DFT results

Crystal; Symmetry; Method; σ_abs/V for a small spherical nanoparticle in water at λ = 400–700 nm [μm²/μm³]; σ_abs/V for a small spherical nanoparticle in water at λ = 700–1350 nm [μm²/μm³]
intermetallic LaMgGa; #62; r2SCAN meta-GGA; 16; 4.8
Mg8Pt6Sb; R-3; r2SCAN meta-GGA; 22; 5.0
intermetallic Sr2Mg5In5; #47; r2SCAN meta-GGA; 15; 4.1
Ca4Cu3Sb8 (calcium copper antimonide); #115; r2SCAN+rVV10; 28; 5.5
intermetallic Sr2AgAu6Al; #12; r2SCAN meta-GGA; 28; 5.5
intermetallic IrCu4Zn; #65; r2SCAN meta-GGA; 16; 4.8
Sr2GaBr (strontium gallium bromide); #11; r2SCAN+rVV10; 27; 6.3
Pd5InP (palladium indium phosphide); #123; r2SCAN meta-GGA; 17; 3.9
intermetallic BaMgCu2; #194; r2SCAN meta-GGA; 34; 6.6
intermetallic Pd13Tl9; #164; r2SCAN meta-GGA; 22; 4.6
Y4AlSe2S; P2/m; r2SCAN meta-GGA; 26; 10
intermetallic BaZnIn2Al; #119; r2SCAN meta-GGA; 13; 6.1
NiIr3; P4/mmm; r2SCAN meta-GGA; 8.0; 1.9
intermetallic BaSrCa2Rh; #123; r2SCAN meta-GGA; 31; 9.5
intermetallic HfNi4Rh; #216; r2SCAN meta-GGA; 16; 3.6
intermetallic Ca3Tl; #225; r2SCAN meta-GGA; 23; 4.4
ScMgNiRu; F-43m; r2SCAN meta-GGA; 20; 5.6
intermetallic HfZr6Nb; #38; r2SCAN meta-GGA; 13; 3.5
MgPd7Sb2As2; #139; r2SCAN meta-GGA; 17; 3.8
Ni4Zn5Ga; C2/m; r2SCAN meta-GGA; 23; 4.8
Ni2AsP; #14; r2SCAN meta-GGA; 14; 4.5
IrPdBi6; R-3; r2SCAN+rVV10; 13; 2.8
intermetallic PtHg; #123; r2SCAN meta-GGA; 20; 6.3
Mg2IrGe2 (magnesium iridium germanide); #12; r2SCAN meta-GGA; 17; 6.9